YBiTe3 (R3m) | HSE06+D3 | calculated min. direct gap 1.25 eV | calculated density 7.06 g cm⁻³ | decomposition energy (negative if stable) 41 meV atom⁻¹ [experimental value: YBiTe3 (Bi2Te2S type, R-3m): density = 6.7 g/cm³ (X-ray density)]